C14H26CuO20S2 [P-1] was studied in r2SCAN+rVV10 shifted to the HSE06 gap, where its refractive index at long wavelengths equals 1.64, its electronic permittivity equals 2.68, its refractive index at 589 nm equals 1.66, its birefringence at long wavelengths equals 0.236, its birefringence at 589 nm equals 0.260 and its Abbe number equals 36.